Simulation summary

A Ti dopant on a Hf site next to a S dopant on an O site in monoclinic HfO2 in P21/c (charge +1, spin 1/2, on the O site with 3 Hf at a mean 2.08 Å, about C1 symmetry, nucleus: O with 4 Hf at 2.15 to 2.26 Å, 2.89 Å from the atom with the most spin) was studied in DD-PBE0 on HSE06 geometries (remark: this charge is never the stable one), where its isotropic ¹⁷O hyperfine coupling a equals -11.7 MHz, its axial ¹⁷O hyperfine coupling b (A∥ = a + 2b) equals -5.81 MHz, its quadrupole coupling eQVzz/h of ¹⁷O equals -0.60 MHz and its net spin on the atom (in its Voronoi cell) equals 0.038 electrons.
Within DD-PBE0 on HSE06 geometries, Ag on Ti's site in rutile TiO2 in P42/mnm (charge -2, spin 1/2, about C2h symmetry, nucleus: O with 2 Ti at 1.87 to 1.92 Å and 1 Ag at 2.10 Å, 2.1 Å from the atom with the most spin, mean of 2 alike) is found to have an isotropic ¹⁷O hyperfine coupling a of -49.0 MHz, an axial ¹⁷O hyperfine coupling b (A∥ = a + 2b) of -22.1 MHz, a quadrupole coupling eQVzz/h of ¹⁷O of -3.78 MHz and a net spin on the atom (in its Voronoi cell) of 0.138 electrons.
Within r²SCAN on HSE06 geometries, a W dopant on a Hf site next to a Mg dopant on a Hf site in ordered Hf0.5Zr0.5O2 in Pc (polar orthorhombic phase, Hf and Zr in alternate (001) planes, charge -1, spin 1/2, about C1 symmetry, nucleus: O with 1 W at 1.95 Å, 1 Zr at 2.21 Å and 1 Hf at 2.24 Å, 1.95 Å from the atom with the most spin) (remark: in a test radical the isotropic part was over 25% off the all-electron value) is found to have an isotropic ¹⁷O hyperfine coupling a of -5.08 MHz and an axial ¹⁷O hyperfine coupling b (A∥ = a + 2b) of -8.56 MHz.
A Fe dopant on a La site in hexagonal La2O3 (charge +2, spin 7/2, about Cs symmetry, nucleus: O with 1 Fe at 1.91 Å and 3 La at 2.36 to 2.43 Å, 1.91 Å from the atom with the most spin) was studied in PBEsol on HSE06 geometries (remark: not a gapped ground state in this method), where its isotropic ¹⁷O hyperfine coupling a equals -7.43 MHz, its axial ¹⁷O hyperfine coupling b (A∥ = a + 2b) equals -1.58 MHz, its quadrupole coupling eQVzz/h of ¹⁷O equals -1.90 MHz and its net spin on the atom (in its Voronoi cell) equals 0.239 electrons.
A Mg monovacancy next to a Na dopant on a Mg site in periclase (MgO) (charge +1, spin 2, about C2v symmetry, nucleus: O with 4 Mg at 2.02 to 2.21 Å and 1 Na at 2.25 Å, with the most spin, mean of 2 alike) was studied in PBEsol on HSE06 geometries, where its isotropic ¹⁷O hyperfine coupling a equals -5.91 MHz, its axial ¹⁷O hyperfine coupling b (A∥ = a + 2b) equals -16.4 MHz, its quadrupole coupling eQVzz/h of ¹⁷O equals -8.09 MHz and its net spin on the atom (in its Voronoi cell) equals 0.581 electrons.
Within r²SCAN on HSE06 geometries, a Si dopant on an Al site next to a Ca dopant on an Al site in α-Al2O3 in R-3c (charge +2, spin 1, about C1 symmetry, nucleus: O with 4 Al at 1.87 to 2.20 Å and 1 O at 2.15 Å, with the most spin) (remark: in a test radical the isotropic part was over 25% off the all-electron value) is found to have an isotropic ¹⁷O hyperfine coupling a of -39.3 MHz and an axial ¹⁷O hyperfine coupling b (A∥ = a + 2b) of -39.9 MHz.
A Nb dopant on a Zr site in baddeleyite (O2Zr) (charge -1, spin 1, about C1 symmetry, nucleus: O with 3 Zr at 2.14 to 2.23 Å and 1 Nb at 2.23 Å, 2.23 Å from the atom with the most spin) was studied in DD-PBE0 on HSE06 geometries, where its isotropic ¹⁷O hyperfine coupling a equals 1.43 MHz, its axial ¹⁷O hyperfine coupling b (A∥ = a + 2b) equals -1.62 MHz, its quadrupole coupling eQVzz/h of ¹⁷O equals -0.78 MHz and its net spin on the atom (in its Voronoi cell) equals 0.061 electrons.
A Pd dopant on a Ga site in beta-Ga2O3 in C2/m (charge 0, spin 1/2, on the Ga site with 6 O at a mean 2.00 Å, about C1 symmetry, nucleus: O with 2 Ga at 1.81 to 1.89 Å and 1 Pd at 2.17 Å, 2.17 Å from the atom with the most spin) was studied in DD-PBE0 on HSE06 geometries, where its isotropic ¹⁷O hyperfine coupling a equals -91.0 MHz, its axial ¹⁷O hyperfine coupling b (A∥ = a + 2b) equals -26.1 MHz, its quadrupole coupling eQVzz/h of ¹⁷O equals 5.00 MHz and its net spin on the atom (in its Voronoi cell) equals 0.156 electrons.
Within DD-PBE0 on HSE06 geometries, As on Si's site next to Hf on Si's site in α-quartz SiO2 in P3221 (charge 0, spin 1/2, about C1 symmetry, nucleus: O with 1 As at 1.72 Å and 1 Hf at 1.97 Å, 1.72 Å from the atom with the most spin) (remark: this charge is never the stable one) is found to have an isotropic ¹⁷O hyperfine coupling a of -5.38 MHz, an axial ¹⁷O hyperfine coupling b (A∥ = a + 2b) of -5.04 MHz, a quadrupole coupling eQVzz/h of ¹⁷O of -6.70 MHz and a net spin on the atom (in its Voronoi cell) of 0.022 electrons.
A Mn dopant on a Ge site in rutile GeO2 (charge -1, spin 2, about D2h symmetry, nucleus: O with 3 Ge at 1.84 to 1.90 Å, 4.4 Å from the atom with the most spin, mean of 2 alike) was studied in HSE06, where its isotropic ¹⁷O hyperfine coupling a equals -2.83 MHz, its axial ¹⁷O hyperfine coupling b (A∥ = a + 2b) equals -0.23 MHz, its quadrupole coupling eQVzz/h of ¹⁷O equals 7.57 MHz, its field-gradient asymmetry η equals 0.07, its net spin on the atom (in its Voronoi cell) equals 0.004 electrons and its net s spin on the atom (in its PAW sphere) equals 0.001 electrons.